TiMnO<sub>4</sub> (P2<sub>1</sub>/c), -1% biaxial strain in the (001) plane; DFT-r2SCAN; distance from manganese to the furthest atom in its first coordination sphere: 1.905 Å; out-of-plane strain normal to (001): 0.739 %
Mn3Pt4Ni (Cmmm); DFT-PBEsol; distance from manganese to the furthest atom in its first coordination sphere: 2.724 Å
MnRu<sub>3</sub> (Pmmn), +2.4% biaxial strain in the (001) plane; DFT-r2SCAN; distance from manganese to the furthest atom in its first coordination sphere: 2.724 Å; out-of-plane strain normal to (001): -1.579 %
MnCo3Pd (Imm2), -3.6% biaxial strain in the (010) plane; DFT-PBEsol (remark: doubtful); distance from manganese to the furthest atom in its first coordination sphere: 2.505 Å; out-of-plane strain normal to (010): 4.226 %